gaseous AlCl3(AsH3), name: (arsine)trichloroaluminium / ωB97X-D3(BJ) / Hirshfeld charge on the Al atom: 0.36 e / Hirshfeld charge on each Cl atom: -0.23 e / Hirshfeld charge on the arsine ligand: 0.34 e
gaseous AlH2I, name: dihydridoiodoaluminium / ωB97X-D3(BJ) / Hirshfeld charge on the Al atom: 0.46 e / Hirshfeld charge on each H atom: -0.15 e / Hirshfeld charge on the I atom: -0.16 e